Calculated properties

formula	symmetry	system	functional	remark	result
Ga3In4Sb7	R3	-	optB88-vdW	-	calculated occupied-unoccupied gap 0.000 eV
AgC2O2	P21/c	P_C center (site 2 of 2), doped with 6.25% phosphorus	HSE06	-	calculated occupied-unoccupied gap 1.514 eV; total magnetic moment per cell 1 μB; max. atomic spin moment m_s 0.205 μB
Sr2H3B5O11	C2	neutral B vacancy (site 1 of 3), 42-atom cell	DSH	-	calculated occupied-unoccupied gap 3.257 eV; total magnetic moment per cell 3 μB; max. atomic spin moment m_s 0.722 μB
antiperovskite OSnSr3	Pm-3m	F_O center, substitution level 1/7	HSE06	-	calculated occupied-unoccupied gap 0.000 eV
Cd3SSe2	P3m1	P_Se center (site 2 of 4), doped with 8.33% phosphorus	HSE06	-	calculated occupied-unoccupied gap 0.000 eV
As2O8ScY	I-4m2	H_i^{0} center, 36-atom host supercell	DD-RSH-CAM	-	calculated occupied-unoccupied gap 3.672 eV; total magnetic moment per cell 1 μB; max. atomic spin moment m_s 0.228 μB
Cr2PdTe6	-	V_Te^{0} center in a sheet, 36-atom host supercell	HISS	doubtful: the moment doesn't fit the electron count, so bands are partly filled on this k-mesh	calculated occupied-unoccupied gap 0.000 eV; total magnetic moment per cell 22.84 μB; max. atomic spin moment m_s 3.515 μB
BaPt	P63/mmc	Al_Pt center, doped with 6.25% aluminum	PBEsol	-	calculated occupied-unoccupied gap 0.000 eV
As2In6PSb3	P3m1	Si_As center (site 2 of 2), substitution level 1/6	HSE06	-	calculated occupied-unoccupied gap 0.000 eV
ordered Ga1.5Al0.5NP	P3m1	Se_N center (next to 1 Al and 3 Ga), substitution level 1/8	r2SCAN	-	calculated occupied-unoccupied gap 0.000 eV
Mo4S7Te	Cm	neutral Te interstitial, 24-atom cell	optB88-vdW	doubtful: the cells may differ in a second way, such as a distortion that only some of them made, so their differences needn't come from the stated change	calculated occupied-unoccupied gap 0.000 eV
ordered In0.75Al0.25As0.5Sb0.5	Amm2	Ge_In center (site 2 of 2), substitution level 1/12	HSE06	-	calculated occupied-unoccupied gap 0.000 eV
scrutinyite (lead(IV) oxide)	-	Bi_Pb center, substitution level 1/8	HSE06	-	calculated occupied-unoccupied gap 0.000 eV
B-niobium(V) oxide	-	Lu_Nb center, substitution level 1/8	DD-r2SCANH	-	calculated occupied-unoccupied gap 0.841 eV; total magnetic moment per cell 2 μB; max. atomic spin moment m_s 0.780 μB
Hf2PtS4Se2	P3m1	-	LDA	-	calculated occupied-unoccupied gap 0.118 eV; calculated width of the largest electronic gap close to E_F 0.297 eV
O8P2RuSr	C2/m	As_P center, substitution level 1/6	SCAN0	-	calculated occupied-unoccupied gap 3.293 eV; total magnetic moment per cell 6 μB; max. atomic spin moment m_s 1.613 μB